Calculated properties

r2SCAN run on Ti at the Σ7 (111) twist grain boundary in fcc Cu, most stable site, one solute atom per 1.16 nm² finished: shortest Ti-Cu distance from the solute = 2.39 Å, Bader charge of the Ti solute = 1.40 e, Hirshfeld magnetic moment of the Ti solute = 0.00 μB, Voronoi volume of the Ti solute = 12.8 Å³
r2SCAN run on Ti substitution for Cu at the (112)[1-10] symmetric tilt GB in CuAl2 (θ phase), site of lowest segregation energy, one solute atom per 0.83 nm² finished: shortest Ti-Cu distance from the solute = 2.54 Å, shortest Ti-Al distance from the solute = 2.60 Å, Hirshfeld magnetic moment of the Ti solute = 0.00 μB, Voronoi volume of the Ti solute = 15.2 Å³